With optB88-vdW, we obtain for CoNi2 in I4/mmm, #139 (under biaxial strain of +0.5% in the (001) plane) a total magnetic moment per atom of 0.97 μB/atom.
Calculations on B2NP in Pmn2_1, #31 with EV93 (remark: doubtful) yield an average electronic part of the relative permittivity of 7.851 and a long-wavelength refractive index n∞ averaged over polarisation directions of 2.802.
Calculations on Ca2BiSbO6 in C2/m (on the lattice of Ca2InSbO6) with Hartree-Fock+SOC yield a calculated minimum direct energy gap of 10.86 eV.
Calculations on AlHfO6Sr2 in Fm-3m, #225 with hybrid DFT (HSE06) yield an electronic density of states near the Fermi level (within about 0.2 eV) of 0.376 states/eV per atom.